Computed values

## La$_4$O$_5$Br$_2$ [P$\bar{4}$m2, tetragonal]
r2SCAN meta-GGA results
total magnetic moment per atom: 0.0 Bohr magnetons per atom

## Y$_3$Ag$_5$ [P$\bar{6}$2m, hexagonal]
DFT-LDA results
total magnetic moment per atom: 0.0 Bohr magnetons per atom

## HfSbI [Pmmn]
r2SCAN+D4 results
total magnetic moment per atom: 0.0 Bohr magnetons per atom

## RbB$_2$F$_7$ [P2$_1$, monoclinic]
r2SCAN+rVV10 results
total magnetic moment per atom: 0.0 Bohr magnetons per atom

## PbSb2Te4 [P-3m1]
r2SCAN+rVV10 results
total magnetic moment per atom: 0.0 Bohr magnetons per atom

## MnFeF4 [P-4m2]
r2SCAN+U results
total magnetic moment per atom: 0.0 Bohr magnetons per atom

## BaMg(CO$_3$)$_2$ (barium magnesium carbonate) [R$\bar{3}$, rhombohedral]
DFT (PBEsol) results
total magnetic moment per atom: 0.0 Bohr magnetons per atom

## Y2SiI [P-3m1]
r2SCAN meta-GGA results
total magnetic moment per atom: 0.0 Bohr magnetons per atom

## TaMoTe$_2$ [P$\bar{6}$, hexagonal]
r2SCAN+rVV10 results
total magnetic moment per atom: 0.0 Bohr magnetons per atom

## ZrN2 [I4/mcm]
r2SCAN+rVV10 results
total magnetic moment per atom: 0.0 Bohr magnetons per atom

## Cd(NH$_3$)$_2$Br$_2$ [C2/m, monoclinic]
r2SCAN+D4 results
total magnetic moment per atom: 0.0 Bohr magnetons per atom

## CaRuSi [P4/nmm, tetragonal]
r2SCAN+rVV10 results
total magnetic moment per atom: 0.0 Bohr magnetons per atom

## Hg$_6$TaTe$_4$F$_9$ [P3m1, trigonal]
r2SCAN meta-GGA results
total magnetic moment per atom: 0.0 Bohr magnetons per atom

## RbNaTe [Pnma]
HSE06+D3 results
total magnetic moment per atom: 0.0 Bohr magnetons per atom

## KHgI [P4/nmm, tetragonal]
HSE06 hybrid DFT results
total magnetic moment per atom: 0.0 Bohr magnetons per atom

## BaSrCd4 [Imm2]
r2SCAN meta-GGA results
total magnetic moment per atom: 0.0 Bohr magnetons per atom

## KNa2GaO3 [Pnma]
r2SCAN meta-GGA results
total magnetic moment per atom: 0.0 Bohr magnetons per atom

## Li$_2$Be$_2$Se$_3$ [R$\bar{3}$m, rhombohedral]
HSE06+D3 results
total magnetic moment per atom: 0.0 Bohr magnetons per atom

## Mn$_3$SbN (manganese antimony nitride) [P$\bar{4}$m2, tetragonal]
r2SCAN meta-GGA results
total magnetic moment per atom: 0.0 Bohr magnetons per atom

## Li$_2$OsO$_4$ [C2/m, monoclinic]
r2SCAN meta-GGA results
total magnetic moment per atom: 0.0 Bohr magnetons per atom

## I6Li2Th [P-31m]
r2SCAN+rVV10 results
total magnetic moment per atom: 0.0 Bohr magnetons per atom

## CaPtP [P6$_3$/mmc, hexagonal]
r2SCAN meta-GGA results
total magnetic moment per atom: 0.0 Bohr magnetons per atom

## vacancy-ordered double perovskite cesium hexabromohafnate
r2SCAN meta-GGA results
total magnetic moment per atom: 0.0 Bohr magnetons per atom

## NaTlS$_2$O$_6$ [R3m, rhombohedral]
r2SCAN meta-GGA results
total magnetic moment per atom: 0.0 Bohr magnetons per atom